Simulation summary

With r2SCAN, we obtain for the (100) face of AsCaFe₂P in I4mm (slab thickness = 7.8 Å) (remark: doubtful: it includes the strain energy of another functional's geometry) a surface formation energy of 1.8 J m-2.

With HSE06@PBE, we obtain for the (110) face of BNbO₄ in I4₁/amd (slab thickness = 8.8 Å) a calculated min. direct gap of 4.784 eV.